DFT results

post-anneal Si (32 nm layer with [P] = 1×10²¹ cm⁻³, substrate [B] = 1×10¹⁸ cm⁻³, T = 1250 °C, t = 0.007 s) by VASP (LDA) => junction shift due to drive-in 16.1 nm, sheet resistivity 123 Ω/sq, abruptness at the junction 1.70 nm/decade, active dopant concentration at the surface 44.4 10¹⁹ cm⁻³